{"formula": "Pd₃Ir₇", "sg": "P6̄m2", "case": "NM calculation", "xc": "r²SCAN", "volume [Å³/atom]": 14.4}
{"formula": "Zn₂PI", "sg": "Pna2₁", "case": "point defect Li_Zn", "xc": "r2SCAN+rVV10, against HSE06's band edges", "defect's acceptor level, above the valence-band top [eV]": 0.76, "defect's deepest level, from the nearer band edge [eV]": 0.76}
{"formula": "YLaTeO₆", "sg": "P321", "xc": "r²SCAN", "energy of formation [eV/atom]": -2.77}
{"formula": "(321) Sr₃B₂N₄ surface", "sg": "Pm3̄m", "xc": "r2SCAN+rVV10", "remark": "may be polar", "surface energy [J/m2]": 1.31}